Computed values

Calculations on SrYF5 (P-1) with PBEsol yield a mean electron mass of 0.59 electron masses.
Calculations on AgSc2AsSe2 (I-4m2) with LDA yield a mean electron mass of 1.05 electron masses.